Computed values

The reaction Hf(NMe2)4 → Hf(NMe2)3* + NMe2* (Hf(NMe2)4 = tetrakis(dimethylamido)hafnium) at a full inhibitor layer of (dimethylamino)trimethylsilane (bound by SiMe3(NMe2) → SiC4H12N* + CH3*; 0.9 per nm²) on amorphous Al₂O₃ with no terminating surface groups (1.11 nm² cell, gas at 10 Pa) was studied in transition-state theory on r²SCAN+rVV10 (remark: not checked against measurements; an unconfirmed saddle; one patch of a glass that a learned potential made; the product can fall back, so it assumes a further step that takes 1 s; with estimated vibrations), where its log10 of the site-normalized net reaction rate in s⁻¹ at 150 °C, with competing channels neglected equals -11.7, its log10 of the site-normalized net reaction rate in s⁻¹ at 250 °C, with competing channels neglected equals -13.2 and its log10 of the site-normalized net reaction rate in s⁻¹ at 350 °C, with competing channels neglected equals -14.2.

Within r²SCAN+rVV10//rev-vdW-DF2, the elementary step MoO₂Br₂* → MoO₂Br* + Br* on Si-covered Mo(110) with 10.7 preadsorbed Si atoms per nm² (1.12 nm² cell) (remark: the same calculation in rev-vdW-DF2 missed its lab check on clean surfaces' barriers; an adsorbed state may be short-lived; no saddle, as the path falls straight to the products; the top lies below the separated reactants or products) is found to have a maximum energy along the proposed reaction path, relative to the adsorbed reactant of -0.03 eV.

Mo in hcp Ru at the symmetric tilt grain boundary with boundary plane (20-21) and rotation axis [1-210] (one solute atom per 0.72 nm²) was studied in r2SCAN (remark: only its sign was checked against measurements; the host has moments that may be an artifact), where its Rice-Wang change in cleavage work per impurity atom (negative when embrittling), impurity left in place on cleavage equals 0.14 eV and its change in work of separation per area, solute retained at the site exposed by cleavage equals 0.03 J m⁻².

an unsupported 8-cation-layer (101) slab cleaved from ferroelectric o-HfO₂ (Pca21) (polar axis c, at -1.5% biaxial strain, with 1 × (OH⁻ added on the positive face and H⁺ added on the negative face) per 35 Å² cell) was studied in r²SCAN+rVV10 (remark: not checked against measurements), where its average bond length in cation layer 1 from the positive polar surface equals 2.063 Å, its average bond length in cation layer 2 from the positive polar surface equals 2.151 Å, its average bond length in cation layer 3 from the positive polar surface equals 2.131 Å, its average bond length in cation layer 4 from the positive polar surface equals 2.121 Å, its average bond length in cation layer 5 from the positive polar surface equals 2.121 Å and its average bond length in cation layer 6 from the positive polar surface equals 2.120 Å.

The band of the Si-H stretch of SiH bonded to three Si (3 modes per cell) at the reacting site before the step N-H* + HfCl4 → N-HfCl3* + HCl on Si(100)-(2×1), with one NH2 and one H on each dimer, and every NH2 on the same side of the row (1.2 nm² cell) was studied in PBEsol (remark: not checked against measurements; rough, from few k-points), where its sum of the two in-plane components of the infrared intensity per cell equals 110 km/mol.

the reaction SiCl* + H* → HCl* + Si* on Si-terminated Mo5Si3(110) was studied in harmonic transition-state theory on RPBE//rev-vdW-DF2, where its log10 of the forward rate constant in s⁻¹ at 200 °C, per site at unit coverages equals -8.7, its log10 of the forward rate constant in s⁻¹ at 300 °C, per site at unit coverages equals -4.8, its log10 of the forward rate constant in s⁻¹ at 400 °C, per site at unit coverages equals -2.0 and its log10 of the reverse rate constant in s⁻¹ at 300 °C, per site at unit coverages equals 7.8.

Within transition-state theory on rev-vdW-DF2//r²SCAN+rVV10, the reaction [C4H9S]* + Hf(NMe2)4 → NMe2* + [C4H9S]Hf(NMe2)3 (Hf(NMe2)4 = tetrakis(dimethylamido)hafnium) at a full inhibitor layer of butanethiol (bound by BuSH + OH* → C4H9S* + H2O; 2.7 per nm²), less one molecule per cell, on non-crystalline TiO₂ with 4.1 surface OH groups per square nanometer (1.46 nm² cell, gas at 10 Pa) (remark: not checked against measurements; no saddle was found; one patch of a glass that a learned potential made; the adsorbed product is only the whole precursor, with a bridging ligand; the products lie above the transition state; with estimated vibrations) is found to have a log10 of the site-normalized net reaction rate in s⁻¹ at 150 °C, with competing channels neglected of 3.6, a log10 of the site-normalized net reaction rate in s⁻¹ at 250 °C, with competing channels neglected of 3.7 and a log10 of the site-normalized net reaction rate in s⁻¹ at 350 °C, with competing channels neglected of 3.6.

Within r²SCAN+rVV10, the reaction Si-O + HBr → Si-Br + H-O of one molecule with one Si-O bond in organosilicate glass (SiCOH) with CH3/Si = 1 (Si₂₂C₂₂O₃₃H₆₆ model) (at one 1.63 Å bond picked as typical, with the attacked Si bonded to 3 O and 1 C, and the leaving O to 2 Si at an angle of 148° to the bond) (remark: this method missed its lab check on reaction energies; the glass is a bond-switching model) is found to have a ΔEr with respect to the isolated gas molecule and the empty glass host (exothermic if < 0) of 0.45 eV.

A Cu_Ta center in CTa₂ (space group P-3m1) was studied in PBEsol on r²SCAN geometries (remark: not checked against measurements), where its dissolution energy of Cu with elemental bulk Cu and Ta as reference states equals 3.48 eV.

A Ga atom (with a share of the trapped electrons; neighbours O at 1.88, 1.92 and 1.94 Å; nearest metal In at 2.62 Å; 2.08 Å from the defect) at an O vacancy holding one H (charge -1; as H on metal; the missing O was bonded to 2 In, 1 Ga and 1 Zn; nearest metals Ga at 2.1 Å, In at 2.1 Å, Zn at 2.4 Å, In at 2.5 Å and In at 3.6 Å) in a-InGaZnO (In:Ga:Zn = 3:2:1) was studied in r2SCAN (remark: not checked against measurements; a learned potential made the glass; metals trap two of the electrons, and in HSE06 such forms are almost never as stable as charge +1; includes a lasting rearrangement of the glass; without the cell's charged background, about 0.2 eV higher per unit of positive charge; with the core hole its sign may differ), where its Ga 1s XPS binding energy shift (initial-state approximation) referenced to the mean of all Ga sites in the defect-free film equals 0.55 eV and its initial-state Ga 1s core-level binding energy shift relative to the same atom in the defect-free structure equals 0.63 eV.

a bilayer of α-In2Se3 (fourfold side up) on α-In2Se3 (fourfold side down) with its upper layer shifted 1/6 of the cell's long diagonal from AbBcA AcBbA stacking (at +1% biaxial strain, sites lettered from the bottom, anions in capitals, AbBcA BaCcB is at 1/3) was studied in r²SCAN+rVV10 (remark: not checked against measurements), where its energy referenced to the AbBcA BaCcB stacking order equals 61.79 meV per unit cell, its van der Waals gap (distance between facing atomic planes) equals 3.391 Å and its electrostatic potential jump from the vacuum below to the vacuum above equals 15.6 mV.

Within r2SCAN, NiAl (space group Pm-3m) (in shear on (123) along [-1-11], other stresses relaxed) is found to have a strain energy at 21% shear strain of 57.1 meV/atom, a strain energy at 24.5% shear strain of 73.6 meV/atom, a strain energy at 28% shear strain of 91.3 meV/atom, a strain energy at 29.8% shear strain of 100.7 meV/atom, a strain energy at 31.5% shear strain of 110.5 meV/atom and a strain energy at 35% shear strain of 130.7 meV/atom.

Within HSE06 on r²SCAN geometries, an O atom (bonded to 3 In and 1 Ga at 1.85 to 2.43 Å) in amorphous ternary oxide containing indium and gallium in a mole ratio of 1 to 1 (defect-free, quenched sample 4) (remark: such values missed their lab check; a learned potential made the glass) is found to have a ¹⁷O QCC (C_Q) of -3.16 MHz.

Within r²SCAN+rVV10, the band of the Si-O stretch of OH bonded to Si (mixed with the motion of the slab's own bonds; one mode per cell) at the reacting site before the step O-H* + O-SiCl3* → (O)2SiCl2* + HCl (earlier: SiCl4 binds at O-H and loses Cl as HCl) on amorphous SiO₂ surface carrying 4.1 × 10¹⁴ OH/cm² (1.5 nm² cell) (remark: not checked against measurements; one small patch, and a learned potential made the glass) is found to have a per-cell infrared absorption intensity for light polarized normal to the surface of 5.4 km/mol.

P on C's site next to a vacancy of C in 4H-SiC (space group P63mc) (4H polytype, charge 0, spin 1/2, on the hexagonal site of C and the quasi-cubic site of C, about Cs symmetry, nucleus: Si with 4 C at 1.88 to 1.90 Å, 3.11 Å from the atom with the most spin, mean of 2 alike) was studied in DD-PBE0 on HSE06 geometries (remark: this charge is never the stable one; rough, as it's sensitive to the k-mesh; the isotropic part lacks core polarization), where its Fermi-contact hyperfine coupling a for silicon-29 equals -8.19 MHz and its anisotropic HF interaction constant b for ²⁹Si (defined by A∥ = a + 2b) equals -2.37 MHz.

Hf₀.₅Zr₀.₅O₂, o-phase, Pbca, antipolar (clamped to the polar phase's (111) plane at +2% biaxial strain, in its own lowest orientation, one quasi-random Hf16Zr16O64 cell) was studied in r²SCAN+rVV10 (remark: not checked against measurements), where its ΔE vs. polar Pca21 film equals -6.0 meV per formula unit.

Within HSE06 on r²SCAN geometries, an O atom (bonded to 2 Ga and 1 Zn; to 1 In, 2 Ga and 1 Zn without the defect; 3.09 Å from the defect) at an O vacancy (charge +2; the missing O was bonded to 2 Ga and 1 Zn; nearest metals Zn at 1.9 Å, Ga at 2.1 Å, Ga at 2.7 Å, In at 3.6 Å and Ga at 3.8 Å) in InGaZnO₄ in the amorphous phase (remark: such values missed their lab check; a learned potential made the glass; includes a lasting rearrangement of the glass; the sign means little, as η is near 1) is found to have a ¹⁷O QCC (C_Q) of 4.90 MHz.

Within r²SCAN+rVV10, Ru on Ge's site in α-GeSe (space group Pnma) (remark: the spin is unsure) is found to have a number of unpaired spins in charge state 0 of 0.0, a number of unpaired spins in charge state -1 of 1 and an on-site magnetic moment of Ru in the -1 charge state, integrated over the PAW sphere of 0.36 μ_B.

Within rev-vdW-DF2 with HSE06 band edges, a Fe_Ge center in Ge (with the pure elements as reservoirs) (remark: an unsure finite-size correction; not checked against measurements) is found to have a midgap formation energy of 1.73 eV and a stable charge state q at midgap EF of -1 e.

Within r2SCAN, a single Ga interstitial in borosilicate glass containing four B per 15 Si atoms (mean over cells' lowest sites) (remark: not checked against measurements; the glass is a bond-switching model) is found to have a (+1/0) defect level above the top of the valence band of 4.53 eV.

Within PBEsol, atomic site-swapping disorder in Si₂Ta (space group P6₂22) (long-range order parameter 0.90, where 1 is ordered and 0 random) is found to have an RMS atomic displacement from lattice sites of 0.12 Å and a largest principal strain against the perfect crystal at equal volume (in any cell, uncertain by up to 2 points) of 0.7 %.

An O atom (bonded to 2 In and 2 Zn; 3.05 Å from the defect) at an O vacancy (charge 0; the missing O was bonded to 1 In, 1 Ga and 2 Zn; nearest metals Ga at 1.7 Å, In at 1.9 Å, Zn at 2.0 Å, Zn at 2.6 Å and Ga at 2.8 Å) in a-InGaZnO (In:Ga:Zn = 2:1:3) was studied in r2SCAN (remark: such values missed their lab check; a learned potential made the glass; it may ionize in a larger cell), where its ¹⁷O QCC (C_Q) equals 3.35 MHz and its ηQ equals 0.44.

A Scᵢ center in Al₂Sc (space group Fd-3m) was studied in RPBE + transition-state theory with r²SCAN vibrations (remark: the same calculation in r2SCAN missed its lab check on diffusion in compounds; its lowest form is Sc on Al's site plus Al interstitial; a lower path may exist), where its log₁₀ of the defect's own diffusivity (cm²/s, not multiplied by defect concentration) at 300 °C equals -10.0.

An O atom (bonded to 2 In and 1 Ga; 3.61 Å from the defect) at interstitial H (charge +1; as a hydroxyl; nearest metals Ga at 2.4 Å, Ga at 2.7 Å, In at 2.7 Å, Zn at 2.8 Å and Ga at 2.9 Å) in amorphous In-Ga-Zn oxide (In:Ga:Zn = 2:3:1) was studied in r2SCAN (remark: not checked against measurements; a learned potential made the glass; without the cell's charged background, about 0.2 eV higher per unit of positive charge; with the core hole its sign may differ), where its O 1s XPS binding energy shift (initial-state approximation) referenced to the mean of all O sites in the defect-free film equals -0.45 eV and its initial-state O 1s core-level binding energy shift relative to the same atom in the defect-free structure equals 0.22 eV.